{"formula": "amorphous In-Ga oxide (In:Ga = 1:5)", "case": "Ga atom (bonded to 4 O and 1 H; to 4 O without the defect; 2.11 Å from the defect) at an O vacancy holding one H (charge -1; as H on metal; the missing O was bonded to 1 In and 2 Ga; nearest metals Ga at 1.3 Å, Ga at 1.8 Å, In at 2.4 Å, Ga at 3.1 Å and Ga at 3.6 Å)", "xc": "r²SCAN", "remark": "not checked against measurements; a learned potential made the glass; the structure isn't a minimum in HSE06; it may ionize in a larger cell; metals trap two of the electrons, and in HSE06 such forms are almost never as stable as charge +1; without the cell's charged background, about 0.2 eV higher per unit of positive charge; with the core hole its sign may differ", "initial-state Ga 1s binding-energy shift (relative to its element's mean in the defect-free film) [eV]": -0.62, "initial-state Ga 1s binding-energy shift (relative to the same atom without the defect) [eV]": 0.11}